Computed values

According to r2SCAN+rVV10, the reaction AsH2C(CH3)3(g) → AsHC(CH3)3* + H* (dissociative adsorption; AsHC(CH3)3 goes to the In atom and H to the P atom) at two bonded surface atoms (bare In and bare P) on clean InP(111)A-(2×2) surface (1.80 nm² cell) has a d(As–In) at the TS (bond formed) of 2.72 Å, a d(H–P) at the TS (bond formed) of 1.70 Å, a TS bond length of the As–H bond that is cleaved of 1.83 Å and a lower bound on ν‡ (imaginary mode, absolute value) of 659 cm-1.